Computed values

crystal; space group; case; functional; remark; energy of formation [eV per atom]
SnMgCd8S2Te4Se4; No. 10; -; GGA-PBEsol; -; -0.5
Zr3SiS8; No. 164; -; rVV10; -; -1.3
GaPt2Y2; No. 127; -; GGA-PBEsol; -; -1.0
Au3Ag; P-6m2; -; GGA-PBEsol; -; 0.0
Ta5Se2; No. 139; 2D slab, 1-layer; LDA; doubtful: it includes the strain energy of another functional's geometry; -0.3
TiZr2N; No. 71; -; BEEF-vdW; doubtful: it includes the strain energy of another functional's geometry; -0.9
Sn6Pb6S8Te3Se; No. 8; -; r²SCAN; doubtful: it includes the strain energy of another functional's geometry; -0.5
Bi2PbPo4; No. 166; 2D slab, 1-layer; r²SCAN+rVV10; -; -0.1